Computed values

Calculations on tetragonal GaBa3O4F (I4/mcm, No. 140) with r2SCAN (remark: without LO-TO splitting) yield a highest phonon wavenumber at q = 0 (without LO–TO splitting) of 633 cm^-1.
Calculations on rhombohedral Ga4CdAs4Se (R3m, No. 160) with HSE06 with spin–orbit coupling yield an intrinsic conductivity normalised by the relaxation time τ at 600 K of 0.00010 ×10¹⁸ per Ω m s and an intrinsic conductivity normalised by the relaxation time τ at 900 K of 0.0058 ×10¹⁸ per Ω m s.
Calculations on valence-band holes in CdI2-type SnSe2 with HSE06 with spin–orbit coupling yield a thermoelectric power at 600 K and a carrier density of 1e+18 cm⁻³ of 715 uV/K, a thermoelectric power at 600 K and a carrier density of 1e+19 cm⁻³ of 517 uV/K, a thermoelectric power at 600 K and a carrier density of 1e+20 cm⁻³ of 321 uV/K and a thermoelectric power at 600 K and a carrier density of 1e+21 cm⁻³ of 140 uV/K.
With r²SCAN with spin–orbit coupling, we obtain for PtGe2Te2Se2 (C2/m) (remark: The undoped crystal's own electrons and holes change the coefficient by 10 μV/K or more up to 10¹⁸ per cm³ at 300 K, up to 10¹⁹ at 600 K and up to 10²⁰ at 900 K, and the second set's often at heavier doping and lower temperature too. Those values, of which some even have their sign reversed, hang on the gap, and on giving electrons and holes the same relaxation time. r2SCAN usually makes a gap too narrow. HSE06 gives these bands a gap of 0.40 eV) a Seebeck coefficient S (undoped, DOS scattering, 300 K) of -216 uV/K, a Seebeck coefficient S (undoped, DOS scattering, 600 K) of -116 uV/K and a Seebeck coefficient S (undoped, DOS scattering, 900 K) of -71 uV/K.
With r²SCAN+rVV10 and r²SCAN, we obtain for monoclinic Ga2InTe3 (C2/m, No. 12) a Fröhlich coupling constant α for electrons of 0.311, an electron polaron stabilization energy of 6.5 meV, a polaronic electron mass of 0.28 m0 and an average ħω_LO of 21 meV.
Calculations on hexagonal NiCsI3 (P6_3/mmc, No. 194) with r²SCAN+U+rVV10 and HSE06 yield a high-frequency dielectric constant of 4.17, an ionic permittivity of 3.74, an index of refraction of 2.04, a birefringence of 0.101, a normal-incidence reflectivity from ε∞ of 0.117 and an αe of 22.7 Å³ per formula unit.
Calculations on Ag3PO4 (Pmn21) with r2SCAN (remark: without LO-TO splitting) yield a highest phonon wavenumber at q = 0 (without LO–TO splitting) of 1002 cm^-1.
With r²SCAN with spin–orbit coupling, we obtain for BaPtO2 (Cmcm) (remark: The undoped crystal's own electrons and holes change the coefficient by 10 μV/K or more up to 10¹⁸ per cm³ at 900 K, and the second set's often at heavier doping and lower temperature too. Those values hang on the gap, and on giving electrons and holes the same relaxation time. r2SCAN usually makes a gap too narrow. HSE06 gives these bands a gap of 1.85 eV) a Seebeck coefficient α at 600 K without doping of -135 uV/K and a Seebeck coefficient α at 900 K without doping of -70 uV/K.
Calculations on orthorhombic Fe2SrOS2 (Pmmn, No. 59) (for T = 300 K) with r2SCAN yield a median free path ℓ of the phonons that carry heat of 34 nm, a median group velocity of heat-carrying phonons of 2.5 km/s and a median relaxation time τ of the heat carriers of 11 ps.
Calculations on monoclinic MnAg4Ge2S7 (Cc, No. 9) with r2SCAN yield a constant-volume specific heat capacity at 298 K of 0.374 J/g·K.
Calculations on valence-band holes in orthorhombic CaSrBa2Sb2O (Immm, No. 71) with r²SCAN with spin–orbit coupling (remark: The undoped crystal's own electrons and holes change the coefficient by 10 μV/K or more up to 10¹⁹ per cm³ at 900 K, and the second set's often at heavier doping and lower temperature too. Those values hang on the gap, and on giving electrons and holes the same relaxation time. r2SCAN usually makes a gap too narrow. HSE06 gives these bands a gap of 0.76 eV) yield a thermoelectric power at 300 K and a carrier density of 1e+18 cm⁻³ of 378 uV/K, a thermoelectric power at 300 K and a carrier density of 1e+19 cm⁻³ of 194 uV/K, a thermoelectric power at 300 K and a carrier density of 1e+20 cm⁻³ of 60 uV/K and a thermoelectric power at 300 K and a carrier density of 1e+21 cm⁻³ of 21 uV/K.
With HSE06, we obtain for tetragonal Ag2La2O2TeS (P4mm, No. 99) a high-frequency dielectric constant of 6.46, an index of refraction of 2.54, a birefringence of 0.081, a normal-incidence reflectivity from ε∞ of 0.189 and an αe of 25.4 Å³ per formula unit.
With r²SCAN+U, we obtain for NiSeO4 (Cmcm) a largest phonon frequency in the Brillouin zone of 950 cm^-1, a frequency of the highest longitudinal optical (LO) mode at the Γ point of 950 cm^-1, a ⟨ωph⟩ of 406 cm^-1, a Debye temperature from the mean phonon frequency of 779 K, a largest phonon band gap of 202 cm^-1 and a ZPE of 75.5 meV per atom.
With r2SCAN, we obtain for tetragonal AgTi2 (I4/mmm, No. 139) a ħω_p of 4.0 eV, a square root of the mean-square Fermi velocity of 0.45 ×10⁶ m/s, a ħω_ln of 16 meV, a coupling-weighted RMS phonon energy of 21 meV, a λ⟨(ħω)²⟩ of 130 meV² and a λ-weighted median phonon energy of 18 meV.
Calculations on negative charge carriers (e⁻) in tetragonal Pr2O2Te (I4/mmm, No. 139) with r²SCAN with spin–orbit coupling yield a maximum power factor per unit relaxation time (PF/τ) at 300 K of 16 ×10¹⁰ W/(m K² s), a maximum power factor per unit relaxation time (PF/τ) at 600 K of 32 ×10¹⁰ W/(m K² s) and a maximum power factor per unit relaxation time (PF/τ) at 900 K of 46 ×10¹⁰ W/(m K² s).
With r²SCAN with spin–orbit coupling, we obtain for valence-band holes in monoclinic AlTlF4 (C2/c, No. 15) a thermoelectric power at 600 K and a carrier density of 1e+18 cm⁻³ of 818 uV/K, a thermoelectric power at 600 K and a carrier density of 1e+19 cm⁻³ of 620 uV/K, a thermoelectric power at 600 K and a carrier density of 1e+20 cm⁻³ of 421 uV/K and a thermoelectric power at 600 K and a carrier density of 1e+21 cm⁻³ of 223 uV/K.